Calculations on Mg on In's site in In2Se2S (I41md) with r²SCAN+rVV10 with HSE06 band edges (remark: further charges may be stable) yield a (0/−1) defect level above the top of the valence band of 0.74 eV and a (0/−1) defect level below the bottom of the conduction band of 1.61 eV.
Calculations on S_F in orthorhombic barium fluoride (Pnma) (site 4c at 0.47 0.25 0.83) with r²SCAN with HSE06 band edges (remark: further charges may be stable) yield a (+3/+2) defect level above the top of the valence band of 2.41 eV, a (+3/+2) defect level below the bottom of the conduction band of 6.71 eV, a (+2/+1) defect level above the top of the valence band of 2.59 eV, a (+2/+1) defect level below the bottom of the conduction band of 6.53 eV, a (+1/0) defect level above the top of the valence band of 3.12 eV and a (+1/0) defect level below the bottom of the conduction band of 5.99 eV.
With DD-RSH-CAM, we obtain for Cd vacancy in Cu2CdSiTe2S2 (Fmm2) a (0/−1) defect level above the top of the valence band of 0.05 eV, a (0/−1) defect level below the bottom of the conduction band of 1.27 eV, a (−1/−2) defect level above the top of the valence band of 0.21 eV and a (−1/−2) defect level below the bottom of the conduction band of 1.11 eV.
Calculations on Cu_i in orthorhombic molybdenum trioxide (Pna21) with HSE06 (remark: further charges may be stable) yield a (+3/+2) defect level above the top of the valence band of 1.27 eV, a (+3/+2) defect level below the bottom of the conduction band of 1.81 eV, a (+2/+1) defect level above the top of the valence band of 2.24 eV and a (+2/+1) defect level below the bottom of the conduction band of 0.84 eV.